SrTeF6 (space group C2/m), (100) surface, 13.4 Å film
functional: TASK
EA: 1.3 eV

(001)-oriented monoclinic KNaZnSe2 surface (space group C2/c), 5.4 Å slab
functional: HSE06
EA: 2.3 eV

(11-20)-oriented trigonal Ac2S2Te surface (space group P-3m1), 9.7 Å slab
functional: HISS
EA: 2.1 eV

In2PbF4, sheet
functional: vdW-DF2
EA: 2.8 eV

Ga2NP (space group Cm), (010) surface, 7.0 Å film
functional: HSE06
EA: 3.8 eV

(100)-oriented monoclinic ordered Cs0.6Rb0.4I surface (space group C2/m), 15.3 Å slab
functional: PBEsol
EA: 1.8 eV

MnZnF4 (space group P21/c), (010) surface, 9.6 Å film
functional: SOGGA
remark: not the ground state
EA: 4.5 eV

(100)-oriented tetragonal CsNaPo surface (space group P4/nmm), 10.7 Å slab
functional: HSEsol
EA: 2.0 eV